monoclinic MgAu2F8 (C2/m, #12), recoil-free γ-ray resonance absorption by gold-197 | r2SCAN+rVV10 | quadrupole splitting ΔE_Q of Au -3.22 mm/s | gold electric field gradient (V_zz) -30.3 ×10²¹ V/m² | Au-site field-gradient asymmetry parameter 0.09
monoclinic CuNbO3 (P2_1/c, #14), O-site F (FO), at (0.25, 0.62, 0.01), Wyckoff 4e, for the growth condition that minimizes the defect's E_f | r2SCAN with HSE06 band edges (remark: further charges may be stable) | formation energy (E_F = E_g/2) 0.51 eV
orthorhombic WFe2B4 (Immm, #71) | r2SCAN + spin-orbit coupling | magnetocrystalline anisotropy constant 0.69 MJ/m³
cubic ordered In0.875Ga0.125P (F-43m, #216), native In interstitial (In_i), growth conditions giving the lowest defect formation energy | r2SCAN+rVV10 with HSE06 band edges (remark: further charges may be stable) | formation energy in the +3 charge state with the Fermi level at the valence band maximum 0.66 eV | formation energy in the +2 charge state with the Fermi level at the valence band maximum 0.91 eV | formation energy in the +1 charge state with the Fermi level at the valence band maximum 1.41 eV | formation energy in the 0 charge state with the Fermi level at the valence band maximum 2.81 eV
monoclinic ordered Hf0.5Zr0.5S3 (Pm, #6) | HSE06 + spin-orbit coupling | n_i(900 K) 1.2e+15 per cm³
moganite-type AlPO4 (P2/c), at 600 K | r²SCAN | frequency at 90% cumulative lattice thermal conductivity 327 cm-1
BaSeO4 (I41/a), at 300 K | r²SCAN | phonon frequency at 90% of cumulative κ_lat (grain size 100 nm) 161 cm-1
Mo3Re deposited on amorphous SiO2 | r²SCAN (remark: a learned potential made the glass) | unrelaxed interfacial separation energy per unit area 1.928 J m⁻²
tetragonal La5Pt2Bi (I4/mcm, #140) | r²SCAN | platinum electric field gradient (V_zz) 1.07 ×10²¹ V/m² | Pt-site field-gradient asymmetry parameter 0.52 | bismuth electric field gradient (V_zz) -2.05 ×10²¹ V/m² | abs(C_Q) for Bi 20.9 MHz | highest nuclear quadrupole resonance frequency of bismuth 3.48 MHz
γ-AlO(OH) (Cmc2_1, #36) | r2SCAN+rVV10 and r2SCAN | polaron-renormalised hole mass 5.3 mₑ
stetindite (CeSiO4), Ce-site Nb (NbCe), growth conditions giving the lowest defect formation energy | r2SCAN with HSE06 band edges (remark: further charges may be stable) | formation energy (E_F = E_g/2) -0.18 eV
monoclinic CuCdAlS3 (Cm, #8) | GW (G0W0@r2SCAN) | calculated minimum direct energy gap 2.05 eV | calculated band-gap energy (incl. SOC) 2.04 eV | calculated lowest direct energy gap with spin–orbit effects 2.04 eV
Cu5AuAl2 (Pbam), 197Au Mössbauer spectrum | r²SCAN | quadrupole splitting ΔE_Q of Au -0.99 mm/s | gold electric field gradient (V_zz) -8.44 ×10²¹ V/m² | Au-site field-gradient asymmetry parameter 0.83
hexagonal Ti3CoAl3Ge2 (P-62m, #189) | r2SCAN + spin-orbit coupling | magnetocrystalline anisotropy constant -0.088 MJ/m³ | E_MCA -0.074 meV per magnetic atom
orthorhombic Y3Mg2Ir2PdZn (Amm2, #38) | r²SCAN | abs(C_Q) for Ir 355 MHz | highest nuclear quadrupole resonance frequency of iridium 186 MHz
orthorhombic LiPbCrO4 (Imma, #74) | r²SCAN | Néel temperature 93 K | mean-field ordering temperature 121 K | Θ_CW -132 K | magnon energy bandwidth 22 meV | maximum spin wave speed c_max 15 km/s | magnon velocity (minimum) 5.6 km/s